r2SCAN meta-GGA gives EuC2 (I4/mmm) a real dielectric function ε1(633 nm) of 0.12 and an optical dielectric constant (imaginary part, 633 nm) of 2.6.